crystal, space group, case, functional, remark, result
trigonal KRhS₂, "P3̄m1, #164", -, PET-OMat-S (machine-learned potential), -, heat of formation -0.77 eV/atom
monoclinic Pb₂SSe₂Sn₂Te, "Pm, #6", -, r²SCAN, -, highest phonon frequency at q = 0 for the cell used in the calculation 202.3 cm-1; energy relative to the composition-weighted average of PbSnSSe and PbSnTeSe in their P21/m forms 13.12 meV atom⁻¹
Ruddlesden-Popper Ba2SnO4, I4/mmm, "+1% uniaxial strain along [001], other dimensions held", PET-OMAD-S (machine-learned potential), -, energy relative to the unstrained structure 0.918 meV atom⁻¹; longitudinal stress in uniaxial tension (+) or compression (−) 1.787 GPa
rhombohedral K₃SbSe₃, "R3m, #160", -, r²SCAN, without LO-TO splitting, highest optical phonon frequency at Γ 220 cm-1
tetragonal AgLa₅, "P4/mmm, #123", +3% biaxial strain in the (110) plane, HSE12s, -, electronic DOS in a window of about ±0.2 eV centered on the Fermi energy 1.424 states/eV per atom; energy relative to the unstrained structure 7.921 meV atom⁻¹; average in-plane stress (σ_xx + σ_yy)/2 (tensile > 0) 1.156 GPa
monoclinic AlAs₂Ga₃Sb₂, "C2, #5", -, GGA-PBEsol, -, conduction-band effective mass 0.03 m₀
tetragonal AgHg₂InSe₄, "I4̄2m, #121", -1% biaxial strain in the (001) plane, r²SCAN, without LO-TO splitting, highest optical phonon frequency at Γ 201 cm-1
In4AsN3, Pm-3m, -, GGA-PBEsol, -, atomic volume 15.3 Å3/atom
tetragonal AgGeP₂, "I4̄2d, #122", -, r2SCAN+SOC, -, electronic DOS in a window of about ±0.2 eV centered on the Fermi energy 0.520 states/eV per atom
RuGe, R-3m, on the lattice of PtGe, TM, -, electronic DOS in a window of about ±0.2 eV centered on the Fermi energy 1.330 states/eV per atom; ⟨v_F⟩ 2.714 10⁵ m/s
orthorhombic Ca₂GaPt₂, "Immm, #71", on the lattice of Ca2Pt2Sn, r²SCAN, -, intrinsic resistivity at 300 K 19.4 micro-ohm cm
orthorhombic K₂Li₂Te₄Ti, "C222, #21", -, r²SCAN, -, static relative permittivity 11.2
rhombohedral La₂RuSe, "R3̄m, #166", -, SOGGA, -, electronic DOS in a window of about ±0.2 eV centered on the Fermi energy 0.471 states/eV per atom
monoclinic Cd₅S₄Te₂Zn, "Cm, #8", -, r²SCAN, -, conduction-band effective mass 0.14 m₀
orthorhombic BiGaO₃, "Pmc2₁, #26", -, LDA, -, conduction-band effective mass 0.44 m₀
RbNaZnO2, C2/c, -, r2SCAN+D3(BJ), -, heat of formation -1.55 eV/atom